Simulation summary

At the HSE06 hybrid DFT level, Ag on Mg's site in MgO [Fm-3m] (in its lowest form at each charge) (remark: the supercell may bias an open shell's anisotropy; not checked against measurements) shows a change in formation energy at a hydrostatic volume change of -1.5% (charge 0) of 122 meV, a change in formation energy at a hydrostatic volume change of +1.5% (charge 0) of -118 meV, a change in formation energy at -2% biaxial strain in the (001) plane in the most favourable orientation (charge 0) of 79 meV, a change in formation energy at +2% biaxial strain in the (001) plane in the most favourable orientation (charge 0) of -302 meV, a change in formation energy at -1% strain under uniaxial stress along [110] in the most favourable orientation (charge 0) of 15 meV and a change in formation energy at +1% strain under uniaxial stress along [110] in the most favourable orientation (charge 0) of -74 meV.
According to HSE06 hybrid DFT, cadmium at the hafnium position in monoclinic HfO2 (in its lowest form at each charge) (remark: not checked against measurements) has a change in formation energy at a hydrostatic volume change of -1.5% (charge 0) of 148 meV, a change in formation energy at a hydrostatic volume change of +1.5% (charge 0) of -140 meV, a change in formation energy at -2% biaxial strain in the (001) plane (charge 0) of 331 meV, a change in formation energy at +2% biaxial strain in the (001) plane (charge 0) of -380 meV, a change in formation energy at -1% strain under uniaxial stress along [100] (charge 0) of 81 meV and a change in formation energy at +1% strain under uniaxial stress along [100] (charge 0) of -83 meV.
At the HSE06 hybrid DFT level, copper at the indium position in c-In2O3 (in its lowest form at each charge) (remark: the supercell may bias an open shell's anisotropy; not checked against measurements) shows a change in formation energy at a hydrostatic volume change of -1.5% (charge -1, Fermi level at the valence band top) of -48 meV, a change in formation energy at a hydrostatic volume change of +1.5% (charge -1, Fermi level at the valence band top) of 40 meV, a change in formation energy at -2% biaxial strain in the (001) plane in the most favourable orientation (charge -1, Fermi level at the valence band top) of -127 meV, a change in formation energy at +2% biaxial strain in the (001) plane in the most favourable orientation (charge -1, Fermi level at the valence band top) of -26 meV, a change in formation energy at -1% strain under uniaxial stress along [110] in the most favourable orientation (charge -1, Fermi level at the valence band top) of -61 meV and a change in formation energy at +1% strain under uniaxial stress along [110] in the most favourable orientation (charge -1, Fermi level at the valence band top) of -31 meV.
At the HSE06 hybrid DFT level, iridium at an interstitial site in diamond cubic Si (in its lowest form at each charge) (remark: the spin is unsure) shows a change in formation energy at a hydrostatic volume change of -1.5% (charge +1, Fermi level at the valence band top) of 128 meV, a change in formation energy at a hydrostatic volume change of +1.5% (charge +1, Fermi level at the valence band top) of -122 meV, a change in formation energy at -2% biaxial strain in the (001) plane in the most favourable orientation (charge +1, Fermi level at the valence band top) of 179 meV, a change in formation energy at +2% biaxial strain in the (001) plane in the most favourable orientation (charge +1, Fermi level at the valence band top) of -106 meV, a change in formation energy at -1% strain under uniaxial stress along [110] in the most favourable orientation (charge +1, Fermi level at the valence band top) of 59 meV and a change in formation energy at +1% strain under uniaxial stress along [110] in the most favourable orientation (charge +1, Fermi level at the valence band top) of -57 meV.